Calculated properties

CF₃* → CF₂* + F* on Co(0001) by harmonic transition-state theory on r2SCAN+rVV10//rev-vdW-DF2 (remark: the same calculation in rev-vdW-DF2 missed its lab check on barriers) => log10 of the forward rate constant in s⁻¹ at 200 °C 11.0, log10 of the forward rate constant in s⁻¹ at 300 °C 11.3, log10 of the forward rate constant in s⁻¹ at 400 °C 11.6, log10 of the backward rate constant in site⁻¹ s⁻¹ at 300 °C and unit coverages 3.2
substitutional Ti at the Nb site 3.3 Å below the Si-terminated NbSi₂(10-12) surface by BEEF-vdW on rescaled rev-vdW-DF2 geometries (remark: the same calculation in rev-vdW-DF2 missed its lab check on pure metals) => formation energy of substitutional Ti on the Nb site (referenced to the elemental solids) -0.01 eV, solute segregation energy (zero at the corresponding site 4.1 Å deep, negative where this site is more stable) -0.11 eV
gas-phase reaction Hf(CH3)2Cp2 + Si(OH)(OSiH3)3 → Hf(OSi(OSiH3)3)(CH3)Cp2 + CH4, second reactant: a molecular model of a lone silanol; surface modeled: silica by r2SCAN-D4//ωB97X-D3(BJ) (remark: not checked against measurements) => activation enthalpy at 298 K relative to the separated reactants on the singlet surface -2.6 kJ/mol
2D SnSe (monolayer, SnS prototype), at +4% biaxial strain, in a form with the polar displacement turned along the zigzag axis, on the polar form's lattice by r²SCAN (remark: not checked against measurements) => E − E_polar 227.30 meV per 4-atom cell
amorphous InGaZnO_x (In/Ga/Zn molar ratio 3/2/1), Ga atom (bonded to 4 O; 3.51 Å from the defect) at interstitial H (charge -1; as H on metal; nearest metals In at 1.7 Å, In at 2.0 Å, Ga at 2.6 Å, Ga at 2.7 Å and Ga at 3.5 Å) by r²SCAN (remark: such values missed their lab check; a learned potential made the glass; usually not the lowest form at this charge) => ⁷¹Ga quadrupole coupling constant (C_Q) -20.7 MHz, asymmetry parameter of the nuclear quadrupole interaction 0.21
pseudomorphic Ni on Ir(110) by rev-vdW-DF2 (remark: the same calculation in r2SCAN+rVV10 missed its lab check on wetting; two layers have merged into one denser, buckled layer) => layer 3 addition energy per atom, relative to the equilibrium bulk metal 0.09 eV
bare W(110), C atom (bonded to 3 H and Si; one of 3 alike) of intact adsorbed SiMe3(OMe), coverage 0.88 per nm² by r2SCAN ΔSCF on r2SCAN+rVV10 geometries (remark: not checked against measurements; the hole is probably overscreened in this small cell; a charge-transfer final state, so the main line may lie higher) => core-level C 1s binding-energy shift (relative to C bonded to 3 H and Si in gaseous SiMe3(OMe), after adding the adsorbate-free surface's work function) 0.36 eV, final-state (screening) part of the C 1s shift (relative to C bonded to 3 H and Si in gaseous SiMe3(OMe), after adding the adsorbate-free surface's work function) -1.27 eV
adsorbed Co monomer on I-modified Cu(100) (¼ ML I) by r2SCAN+rVV10 (remark: not checked against measurements; the added element's arrangement is assumed) => lowest hopping diffusion barrier 0.577 eV